compound & symmetry & case & method & remark & result \\
\hline
SnGeSi6 & R3m & - & SevenNet-0 (machine-learned potential) & without LO-TO splitting & highest phonon wavenumber at q = 0 (without LO–TO splitting) 405 cm^-1 \\
ordered WS$_{1.25}$Se$_{0.75}$ & Cm, no. 8 & +3% (100) biaxial strain & LDA & - & theoretical band-gap energy 0.5 eV \\
hexagonal close-packed Y & - & - & PET-OMat-S (machine-learned potential) & without LO-TO splitting & highest phonon wavenumber at q = 0 (without LO–TO splitting) 141 cm^-1 \\
Na$_2$MoO$_4$ & Cmcm, no. 63 & - & PET-OMat-S (machine-learned potential) & - & lowest Γ-point phonon frequency excluding acoustic modes (imaginary reported as negative) 40.82 cm^-1 \\
TiCrCN & R3m & - & PET-OMat-S (machine-learned potential) & not the ground state & volume per atom 9 Å3/atom \\
AgNiAl$_3$ & P3m1, no. 156 & - & revPBE & - & theoretical band-gap energy 0.0 eV \\
PtNiSi$_2$ & P4mm, no. 99 & - & PET-OMat-S (machine-learned potential) & - & volume per atom 13 Å3/atom \\
CsSrCl$_3$ & Cmcm, no. 63 & -0.75% (100) biaxial strain & PBEsol+D3(BJ) & doubtful: it relaxed to a cell whose proportions differ from the given one's by over 8% & volume per atom 30 Å3/atom \\